Formula & Case & Method & Remark & ΔE_B(Ga 2p) relative to the perfect crystal (initial state, mean of 2 atoms 2.9 Å from the defect centre) [eV] & Initial-state Ga 2p BE shift vs. pristine bulk (one atom, 3.2 Å from defect center) [eV] & ΔE_B(Ga 2p) relative to the perfect crystal (initial state, mean of 2 atoms 3.8 Å from the defect centre) [eV] \\
\hline
β-Ga2O3 & complex of a Zn substitutional on Ga and a S substitutional on O, net charge +3, Ga and O sites with Ga–O bond lengths of 1.94–2.08 Å (×6) and 1.87–2.07 Å (×4) respectively & r2SCAN & such values missed their lab check, which had only other elements & 1.33 & 1.35 & 1.07 \\